DFT results

At the PBEsol level, Na₃LiS₆ (sodium lithium sulfide) in Cm, monoclinic shows an avg. distance from Na to its 8 NNs of 2.989 Å and an avg. distance from Li to its 8 NNs of 2.884 Å.